Within r2SCAN, Ti3B4 in Immm is found to have an intrinsic resistivity at 300 K of 13 μΩ·cm.